Within r2SCAN on r2SCAN+rVV10 geometries, a surface Zn atom (bonded to 5 O; 1.2 Å below the adsorbate-free surface's top heavy atom; one of 2 alike) beside the adsorbed product of the step OH* + EtSH → SEt* + H2O on hydroxylated (0001) surface of wurtzite ZnO with 5.6 bridging OH groups per nm² (coverage 0.92 per nm²) (remark: the slab has an unscreened polarization field; the product may have lower forms) is found to have a ground-state Bader charge of Zn of 1.33 e and a Bader atomic charge q(Zn) in the core-hole final state, hole charge counted of 1.91 e.
An O atom (bonded to 2 In and 1 Ga; 3.46 Å from the defect) at interstitial H (charge -1; as a hydroxyl; nearest metals Ga at 2.4 Å, In at 2.6 Å, Ga at 2.9 Å, Ga at 3.0 Å and Ga at 3.1 Å) in amorphous oxide of In and Ga in the atomic ratio 1:1 was studied in r2SCAN meta-GGA (remark: such values missed their lab check; a learned potential made the glass; metals trap two of the electrons, and in HSE06 such forms are almost never as stable as charge +1; includes a lasting rearrangement of the glass), where its oxygen-17 quadrupolar coupling C_Q equals 2.67 MHz and its quadrupolar asymmetry parameter η_Q equals 0.61.
Within r2SCAN meta-GGA, L12 AgPt3 (space group No. 221) (remark: not checked against measurements) is found to have a square of the Drude plasma energy, (ħω_p)² of 43.0 eV².
A C atom (in C4H4S; bonded to H and 2 C, and to Ru of the surface) of reacted thiophene (rearranged) on pristine RuAl (110) facet (coverage 1.00 per nm²) was studied in r2SCAN+rVV10 (remark: other products may be lower), where its carbon–hydrogen bond length equals 1.09 Å, its bonded C–C distance equals 1.44 Å, its r(C_ads–Ru_surf) equals 2.14 Å and its vertical distance above the highest heavy atom of the adsorbate-free surface equals 2.2 Å.
Within r2SCAN meta-GGA, a Si dangling bond backed by two C and one N near the nitrided SiO2/4H-SiC(11-20) interface (0.6 Å into the 4H-SiC from interface 1, total charge +1, reaction: among the atoms of Si-H, a step that forms C-H) (remark: one path at one site in one model; the end is hardly a minimum; the end differs between HSE06 and r2SCAN; the same calculation in HSE06 missed its lab check) is found to have an energy of the final state relative to the neutral passivated site alone and a hole at the valence edge of 4H-SiC of 2.78 eV.
Within PBE0-D3(BJ)//ωB97X-D3(BJ), gaseous ZnEt(vinyl) (name: ethyl(vinyl)zinc) (remark: not checked against measurements; the ion is at best metastable) is found to have an EA_ad of -0.31 eV and a vertical photodetachment energy of the anion of 0.31 eV.
perovskite SrTiO3 with 1 Mg for Ti and 1 W for Ti in 4 formula units (lowest arrangement found, stress-free, space group P-1, pseudocubic axes a ≤ b ≤ c, single domain at 0 K and fixed strain) was studied in r2SCAN+rVV10 with PBEsol's Born charges and ε∞ (remark: this method missed its lab check; functionals disagree over twofold along one direction; its symmetry isn't settled; omits the quantum motion that keeps real SrTiO3 non-polar), where its avg. static dielectric constant κ equals 157, its static relative permittivity along the a axis equals 170, its static dielectric constant along b equals 171 and its static ε_r along c equals 129.
HBr* → Br* + H* on Al/Sc-terminated Al3Sc(111) was studied in rev-vdW-DF2 (remark: not checked against measurements), where its energy change of the surface reaction, each species adsorbed on its own equals -1.89 eV.
RuO4 adsorbed on the Ru (10-15) facet was studied in detailed balance with unit sticking on r2SCAN+rVV10//rev-vdW-DF2 (remark: the same calculation in rev-vdW-DF2 missed its lab check on binding energies), where its log10 k_des (s⁻¹) at 200 °C equals -60.6, its log10 k_des (s⁻¹) at 300 °C equals -47.0 and its log10 k_des (s⁻¹) at 400 °C equals -37.5.
An ordered monolayer of the amine C12H27N (R-NH2 → RNH2*, R = dodecyl) on adsorbate-free Cu2O(111) (4.84 molecules per nm², 3 per cell) was studied in rev-vdW-DF2 (remark: this kind of calculation missed its lab check; such changes were mostly too negative; a non-stoichiometric surface may be more stable; not every molecule is bonded to the surface; includes a rearrangement of the surface), where its work function shift ΔΦ on coating (vacuum-level step, excluding band bending) equals -2.41 eV.
gaseous B(OH)2 (name: dihydroxoboron) was studied in ωB97X-D3(BJ), where its q_Hirshfeld(B) equals 0.15 e, its Hirshfeld partial charge of each hydroxide ligand equals -0.08 e, its Hirshfeld spin density on B equals 0.77 and its Hirshfeld spin density on each hydroxide ligand equals 0.12.
An interstitial Ag atom (Ag_{i}) in beta-silicon nitride (space group No. 176) was studied in DD-RSH-CAM (remark: a lower state may be missing; this method missed its lab check on levels), where its PL band width W(300 K) for hole capture by the 0 state equals 0.62 eV.
Within ωB97M-V//ωB97X-D3(BJ), the gas-phase dissociation ZrCl4(py)⁻ → ZrCl3(py)⁻ (rearranged) + Cl (py: pyridine) (remark: not checked against measurements) is found to have a 0 K dissociation energy of 3.91 eV.
interstitial O in non-crystalline In-Zn oxide of metal ratio In:Zn = 1:1 (at a site where it rests at charge 0 as a peroxide ion, with O bonded to Zn at 2.04 Å, In at 2.21 Å, Zn at 2.27 Å, and O bonded to Zn at 2.07 Å, In at 2.17 Å, Zn at 2.28 Å) was studied in HSE06 (relaxed in HSE06) (remark: a learned potential made the glass; not checked against measurements, and a related check on crystals missed; the RPA puts such levels lower in energy; one site in one model), where its trap depth E_c − E_t (0/2−) equals 0.50 eV.
Within r2SCAN meta-GGA, the V_Al–O complex in Al3Ru2 (space group No. 139) (the lowest of the inequivalent Al sites, O next to 4 Al and 1 Ru, one Ru atom moved from its own site to a site of Al, including the vacancy's formation, O taken from H2O with release of H2, removed Al referred to the pure element) (remark: not checked against measurements) is found to have a solution energy without ZPE correction of 3.39 eV and an E_sol (with ZPE) of 3.17 eV.
perovskite SrTiO3 with 1 Y_Ti and 1 Ta_Ti substitutions in 4 formula units (lowest arrangement found, stress-free, space group P1, pseudocubic axes a ≤ b ≤ c, single domain at 0 K and fixed strain) was studied in DFT-LDA (remark: the same calculation in r2SCAN+rVV10 missed its lab check; the cell is polar, so this may be a frozen ferroelectric's response; omits the quantum motion that keeps real SrTiO3 non-polar), where its smallest principal value of the zero-frequency dielectric tensor equals 30.5, its middle eigenvalue of the static dielectric tensor equals 39.1 and its largest principal component of the total (electronic + ionic) static dielectric tensor equals 86.4.
Within r2SCAN ΔSCF on r2SCAN+rVV10 geometries, an Al atom (in CH3AlCl; bonded to C and Cl, and to O of the surface) of reacted AlMe2Cl (split into CH3AlCl (on O) and CH3 (on Si)) on dried non-crystalline SiO2 with strained, surface-exposed Si and free OH at an areal density of 1.4 nm⁻² (coverage 0.69 per nm²) (remark: not checked against measurements; one small patch, and a learned potential made the glass; the surface is metastable, as it has a lower form; other products may be lower) is found to have a ΔE_B(Al 2p3/2) relative to gaseous Me2AlCl (reference Al bound to 2 C and Cl) of 0.44 eV, an initial-state part of the Al 2p3/2 shift (relative to Al bonded to 2 C and Cl in gaseous AlMe2Cl) of 1.11 eV and a final-state (screening) part of the Al 2p3/2 shift (relative to Al bonded to 2 C and Cl in gaseous AlMe2Cl) of -0.67 eV.
An interstitial As atom (As_{i}) in ferroelectric lithium tantalate was studied in DD-RSH-CAM (remark: a lower state may be missing; this method missed its lab check), where its maximum stable charge state equals 5 e and its minimum stable charge q_min equals -3 e.
Within rev-vdW-DF2, Ta in place of one Mo atom in the top plane of the Mo(110) surface (remark: run without spin, though it may be magnetic) is found to have a vertical position of Ta above the clean surface's outermost atoms of 0.09 Å, a Ta off-centering distance of 0.09 Å, a shortest Ta–Mo distance of 2.73 Å, a Bader charge on Ta of 0.40 e and a maximum host-atom displacement Δr_max of 0.04 Å.
Al(hfac)(CH3)2 adsorbed on Rh(211) (hfac: hexafluoroacetylacetonate) was studied in rev-vdW-DF2 (remark: this method missed its lab check on binding energies; some starts fell apart, so it may be short-lived), where its harmonic ΔG_ads at 200 °C, 10 Pa equals -1.20 eV, its harmonic ΔG_ads at 300 °C, 10 Pa equals -0.88 eV and its harmonic ΔG_ads at 400 °C, 10 Pa equals -0.56 eV.
A C atom (in C6H18HfN3O3; bonded to 3 H and N; one of 5 alike) of the adsorbed product of the step O-Hf(NMe2)3* + O3 → O-Hf(NMe2)2(NMeCH2-OOOH)* (earlier: Hf(NMe2)4 binds at O-H and loses NMe2 as HNMe2) on hydroxylated monoclinic HfO2(-111), with 2.3 terminal OH and 2.3 bridging OH per nm² (coverage 0.76 per nm²) was studied in r2SCAN ΔSCF on r2SCAN+rVV10 geometries (remark: its lab check passed, but had no case like this; the product may have lower forms), where its C 1s XPS peak position on a binding-energy scale zeroed at the adsorbate-free surface's vacuum level and calibrated with one measured line equals 290.22 eV.
Within HISS, interstitial H near the pseudomorphic Al0.25Ga0.75N/GaN(0001) interface (2.5 Å into the Al0.25Ga0.75N from interface 1, the Ga face, (0001), of GaN against Al0.25Ga0.75N, bonded to 1 N at charge +1, bonded to 3 Ga at charge -1, Fermi level at the VBM of GaN, against H2 molecules) (remark: one site in one model; not checked against measurements) is found to have a ΔH_f (q = +1) of -1.04 eV, a ΔH_f (q = 0) of 3.11 eV and a ΔH_f (q = -1) of 5.44 eV.
ZnZr5Sb3 (space group No. 193) (r2SCAN structure) was studied in PBEsol + Boltzmann transport with a constant relaxation time (remark: the same calculation in r2SCAN missed its lab check on Hall coefficients for a constant mean free path), where its low-field Hall coefficient R_0 for H ∥ a at T = 295 K equals 4.80 ×10⁻¹⁰ m³/C, its ordinary weak-field Hall coefficient at 295 K with the field along the c axis (negative for electron-like carriers) equals -20.7 ×10⁻¹⁰ m³/C and its orientation-averaged normal Hall coefficient at 295 K (low field, negative for n-type conduction) equals -3.71 ×10⁻¹⁰ m³/C.
Within ωB97M-V//ωB97X-D3(BJ), the gas-phase fragmentation [SiBrI3]⁺ (rearranged structure) → I⁺ + SiBrI2 (remark: not checked against measurements) is found to have a 0 K dissociation energy of 3.91 eV.
Within DD-r2SCAN, Sb substituting for Ti (Sb_{Ti}) in anatase (titanium dioxide) (in its lowest form at each charge) (remark: not checked against measurements) is found to have a relaxation volume for q = +1, E_F at the VBM of 5.3 Å³, a charge-state +1 relaxation volume, Fermi level pinned to the conduction band edge of 5.1 Å³, a formation energy shift per percent of tensile biaxial (001) strain, q = +1, at E_F = E_V of -24 meV/% and a strain derivative of the defect formation energy under uniaxial tension along [100], charge state +1, Fermi level at the VBM of -9 meV/%.
Within r2SCAN+rVV10, the reaction O-H* + HfCl4 → O-HfCl3* + HCl (first ligand exchange) on Si(100)-(2×1) with OH-Si-Si-H dimers, all oriented the same way along the row (1.18 nm² cell) (remark: not checked against measurements) is found to have an adsorption energy before reaction (negative if bound) of -1.23 eV, a reaction energy from separated reactants to separated products of -0.47 eV, a product-complex energy relative to the separated reactants (products adsorbed, not yet desorbed) of -0.76 eV and a desorption energy E_des (gaseous product) of 0.29 eV.
gaseous GeH2(NMe3) (name: dihydrido(trimethylamine)germanium) was studied in ωB97X-D3(BJ), where its Ge–H interatomic distance (central atom to ligand) equals 1.596 Å, its Ge–N interatomic distance equals 2.148 Å, its ∠H–Ge–H equals 93 ° and its angle subtended at Ge by H and N equals 88 °.
Within rev-vdW-DF2 with HSE06 band edges, C substituting for Y (C_{Y}) in rhombohedral yttrium oxyfluoride (with the pure elements as reservoirs) (remark: not checked against measurements) is found to have a formation energy with the Fermi level at midgap of 8.93 eV and a defect charge state q (E_F at midgap) of 1 e.
Within transition-state theory on optB88-vdW//r2SCAN+rVV10 (no better than guessing on published processes), the initial uptake of (cyclopentadienyl)tris(dimethylamido)hafnium after the inhibitor 1,2,4-triazole (100 Pa; a full layer wherever it stays) on clean Cu(111) vs. amorphous SiO2 with 4.1 OH/nm² (precursor at 10 Pa) (remark: r2SCAN+rVV10 missed its lab check on sticking probabilities; first steps on ideal surfaces, not a film's selectivity; one patch of a glass that a learned potential made; the limits are for a further step that takes 1 s or no time; the slab has a lower form; this approach missed its lab check on selectivity; uptake on Cu(111) is rough) is found to have a lower bound on the base-10 logarithm of the uptake rate on Cu(111) relative to SiO2 at 150 °C of -3.8, a lower bound on the base-10 logarithm of the uptake rate on Cu(111) relative to SiO2 at 250 °C of -4.3, an upper limit of the log10 uptake-rate ratio Cu(111)/SiO2 at 150 °C of 0.0 and an upper limit of the log10 uptake-rate ratio Cu(111)/SiO2 at 250 °C of 0.0.
An H on metal at interstitial H (charge -1) in amorphous In-Ga-Zn-O (In:Ga:Zn = 1:1:2) was studied in r2SCAN meta-GGA (remark: such values missed their lab check, which had only other elements; a learned potential made the glass; some sites include a lasting rearrangement of the glass; most sites probably have a lower form), where its unsigned quadrupolar coupling C_Q of the ²H nucleus, average of 21 sites equals 0.062 MHz, its lower end of the range of ²H C_Q magnitudes at 21 sites equals 0.032 MHz, its max abs(C_Q) for ²H over 21 sites equals 0.108 MHz, its 1σ scatter of absolute ²H C_Q values over 21 sites equals 0.021 MHz, its size of the quadrupole coupling C_Q of ²H (mean over the 4 sites where it's bonded to 1 Ga and 1 Zn) equals 0.072 MHz and its size of the quadrupole coupling C_Q of ²H (mean over the 8 sites where it's bonded to 1 In and 1 Zn) equals 0.061 MHz.
atomic Cl adsorbed on diamond(100)-(2×1), with one H on each dimer atom (coverage 0.99 per nm²) was studied in rev-vdW-DF2//r2SCAN+rVV10 (remark: not checked against measurements; the gap nearly closes, so it's sensitive to the cell and method), where its adsorption energy, negative when adsorption is favourable equals -1.03 eV and its ΔE_ads relative to ½ Cl2(g) equals 0.38 eV.
the second intermediate in the aqueous cleavage of the Y-O bond of Y(OH)2(H2O)-OSi(OH)3 (a cluster model of a silicate of Y) by HF (3 further explicit waters, etchant at 1 mol/L, a path on which the metal first binds the new group; at this point: with the bond whole and a new group other than water on the metal) was studied in ωB97M-V/SMD//B3LYP-D4, where its Wiberg bond order between the central Y and the leaving O equals 0.28, its IAO atomic charge at the Y centre equals 1.50 e, its IAO charge on the leaving O equals -0.87 e and its Wiberg bond order of the new Y–F bond equals 0.64.